A surface Ni atom (bonded to 4 Si, and to Cl and W of the adsorbate; 0.3 Å above the adsorbate-free surface's top heavy atom) beside reacted WCl5 (split into Cl4W (on Ni and Si) and Cl (on Si)) on bare NiSi (010) substrate (Pnma axes, b < a, c) (0.89 nm⁻² coverage) was studied in PBEsol ΔSCF on r2SCAN+rVV10 geometries (remark: its lab check passed, but had no case like this; the thin slab distorts; the surface is metastable, as it has a lower form; other products may be lower), where its Ni 2p3/2 BE shift from the substrate signal equals -0.67 eV.